Computed values

Pb2Sn2SeS2Te [Amm2] by LDA+SOC (remark: doubtful: it includes the strain energy of another functional's geometry) -> energy relative to the composition-weighted average of Pb2Sn2S3Te and Pb2Sn2Se3Te in their Amm2 forms 5.006 meV/atom